Simulation summary

At the r2SCAN level, an In atom (bonded to 5 O; 3.38 Å from the defect) at interstitial H (charge +1; as a hydroxyl; nearest metals Ga at 2.5 Å, Zn at 2.5 Å, Zn at 2.9 Å, In at 3.1 Å and In at 3.4 Å) in amorphous InGaZnO4 of low density (5.24 g/cm³) (remark: such values missed their lab check, which had only other elements; a learned potential made the glass) shows an indium-115 quadrupolar coupling C_Q of -364 MHz and an electric field gradient asymmetry parameter of 0.81.